LaRh2Li4 in I4/mmm was studied in DFT-HSE06, where its volume equals 15.8 Å³ per atom.

Within DFT-r2SCAN, Rb5ClI4 in Immm (remark: without LO-TO splitting) is found to have a highest zone-center phonon of 115 cm⁻¹.

Within DFT-r2SCAN, Rb3CuI2 in Immm (under biaxial strain of +1% in the (001) plane) is found to have a lowest optical phonon at the zone centre (negative if imaginary) of 35.90 cm⁻¹.

half-Heusler TiIrSb was studied in AM05, where its electron effective mass equals 0.62 electron masses.